Calculated properties

HISS gives YPt4Ag (space group No. 216) (using the CaPt4Ag cell parameters) a mean density of states in a window of roughly ±0.2 eV centred on EF of 0.456 states/eV per atom. rev-vdW-DF2 gives TaWMoS6 (space group No. 8) (under biaxial strain of +1% in the (001) plane) a mean density of states in a window of roughly ±0.2 eV centred on EF of 0.329 states/eV per atom, a ΔE vs. the undeformed cell of 1.310 meV/atom and an average in-plane stress (tensile positive) of 1.316 GPa. TASK gives MnBiO3 (space group No. 221) a mean density of states in a window of roughly ±0.2 eV centred on EF of 0.108 states/eV per atom, a spin polarisation near the Fermi level of 83.62 % and a largest single-site spin moment (m_max) of 3.810 μB. As measured, MnBiO3 (monoclinic perovskite, C2) has an ordered moment of 3.2 μB (for Mn, 20 K, neutron powder diffraction). r²SCAN gives HfNb2Si2C5 (space group No. 160) (under biaxial strain of -1.5% in the (0001) plane) a mean density of states in a window of roughly ±0.2 eV centred on EF of 0.358 states/eV per atom, a ΔE vs. the undeformed cell of 7.197 meV/atom and an average in-plane stress (tensile positive) of -5.929 GPa. mBEEF predicts that HfPd2Cu (space group No. 123) has a mean density of states in a window of roughly ±0.2 eV centred on EF of 0.808 states/eV per atom and a Fermi-surface average of vF of 2.825 10⁵ m/s. LDA predicts that Zn3As2 (space group P-3m1) has a mean density of states in a window of roughly ±0.2 eV centred on EF of 0.230 states/eV per atom. rev-vdW-DF2 predicts that AuSi4P2 (space group No. 12) has a mean density of states in a window of roughly ±0.2 eV centred on EF of 0.274 states/eV per atom. mBEEF predicts that MgHfPtZn (space group P42/mmc) (+2.4% biaxial strain in the (001) plane) has a mean density of states in a window of roughly ±0.2 eV centred on EF of 0.437 states/eV per atom, a ΔE vs. the undeformed cell of 4.022 meV/atom and an average in-plane stress (tensile positive) of 1.176 GPa.